compound	space group	system	method	Debye temperature (elastic) [K]
CuPbSeF	#129	-	GGA-PBEsol	204.5
KLiTlAs	#160	-	PBEsol+D3(BJ)	189.0
In<sub>6</sub>NPAs<sub>4</sub>	#6	-	MACE-MPA-0 (machine-learned potential)	233.3
MgP2O6	P-31m	-	GGA-PBEsol	876.9
In<sub>2</sub>WO<sub>6</sub>	#121	-	GGA-PBEsol	362.3
MgCo<sub>2</sub>Pb	#123	-	LDA	348.8
CdGaSbSe	#160	-	r²SCAN	229.7
K<sub>2</sub>GeBr<sub>4</sub>	#139	-	GGA-PBEsol	160.2
Li2MgGeTe4	I-4	-	GGA-PBEsol	154.3
SrPdCuZn	#160	-	r²SCAN	239.0
Cu<sub>2</sub>MnSiSSe<sub>3</sub>	#8	same cell size and shape as Cu<sub>2</sub>CdSiSSe<sub>3</sub>	r²SCAN	289.5
BeMg3Se2Te2	Pmm2	-	GGA-PBEsol	228.6
Ta2TiSiC4	P3m1	P3m1 order with 30% unlike pairs	MACE-MPA-0 (machine-learned potential)	399.0
Pt<sub>6</sub>Cu<sub>2</sub>Zn	#69	same cell size and shape as Au<sub>6</sub>Cu<sub>2</sub>Zn	GGA-PBEsol	217.9
Cs<sub>2</sub>InH<sub>5</sub>	#123	-	r²SCAN	212.0
zirconium monoboride (ZrB)	#62	same cell size and shape as TiB	GGA-PBEsol	748.0
LiNaAl2Se4	I-42m	on the lattice of LiAgAl2Se4	r²SCAN	208.6
Heusler TiCo2Al	Fm-3m	-	rVV10	559.7
CaZrN<sub>2</sub>	#166	-	GGA-PBEsol	713.3
NaLuTe<sub>2</sub>	#166	-	GGA-PBEsol	192.9
BaPdPt2O6	Cmmm	-	GGA-PBEsol	333.2
Al5GaNP3As2	Pm	-	PET-OMAD-S (machine-learned potential)	425.5
CoNiSn2	P21/m	-	GGA-PBEsol	231.2
IrPd	#141	-	r²SCAN	365.8